{"formula": "Nb1 O10 P1 Ta2", "sg": "#6", "xc": "DFT (PBE)", "crystallographic density Dx [g/cm3]": 5.733, "mean nearest-neighbour distance [Å]": 1.775, "lattice parameter a [Å]": 4.044, "lattice constant b [Å]": 3.779, "c lattice constant [Å]": 12.24, "cell angle beta (conventional cell) [°]": 90.58}